CH3CH2C(O)CHCHCCH_ads on molybdenum (110); rev-vdW-DF2; shortest C–Mo bond length between adsorbate and surface 2.12 Å; shortest O–Mo bond length between adsorbate and surface 2.15 Å; largest C-C bond length inside the adsorbate 1.53 Å; C–O bond length in the adsorbate 1.43 Å